Simulation summary

1. orthorhombic AgAlSSe (No. 24), substitutional P impurity at the Se site (P_Se), 1 out of 8: GGA-PBEsol total magnetic moment per cell 1 Bohr magnetons, highest spin moment of any atom 0.228 Bohr magnetons
2. trigonal TiSn3S8 (No. 156), substitutional Sb impurity at the S site (Sb_S) (site 7 of 8), 1 out of 24: rVV10 (remark: doubtful: the moment doesn't fit the electron count, so bands are partly filled on this k-mesh) total magnetic moment per cell 0.747 Bohr magnetons, highest spin moment of any atom 0.164 Bohr magnetons
3. monoclinic tungsten tetrachloride (No. 12), neutral native Cl interstitial (Cl_i), calculated in a cell of 40 atoms: r²SCAN+rVV10 total magnetic moment per cell 1 Bohr magnetons, highest spin moment of any atom 0.276 Bohr magnetons
4. monoclinic FeTeO3F (No. 14), neutral Cu interstitial (Cu_i), calculated in a cell of 48 atoms: WC (remark: not the ground state) total magnetic moment per cell 39 Bohr magnetons, highest spin moment of any atom 3.916 Bohr magnetons